[PBEsol] Sc4Au4Sn3Ge (space group P-43m): average lattice thermal conductivity at 300 K = 9.722 W/mK, κl,avg (300 K, no isotope scattering) = 9.780 W/mK
[PET-MAD-S 1.6 (machine-learned potential)] MgZnO2 (space group P3m1): average lattice thermal conductivity at 300 K = 44.36 W/mK, lattice contribution to the thermal conductivity normal to the c axis at 300 K = 49.41 W/mK, phonon thermal conductivity along the c-axis at 300 K = 34.26 W/mK, κl,avg (300 K, no isotope scattering) = 48.65 W/mK
[r2SCAN] LiNbSO6 (space group No. 146): average lattice thermal conductivity at 300 K = 6.468 W/mK, lattice contribution to the thermal conductivity normal to the c axis at 300 K = 6.505 W/mK, phonon thermal conductivity along the c-axis at 300 K = 6.394 W/mK, κl,avg (300 K, no isotope scattering) = 6.476 W/mK
[r2SCAN] GaAlN2 (space group P3m1) (remark: doubtful: two programs disagree under PBEsol): average lattice thermal conductivity at 300 K = 191.3 W/mK, phonon thermal conductivity along the c-axis at 300 K = 139.5 W/mK, κl,avg (300 K, no isotope scattering) = 205.9 W/mK